Simulation summary

At the hybrid DFT (HSE06) level, TaVFe [P4/nbm] shows a V/N of 14.0 Å^3/atom.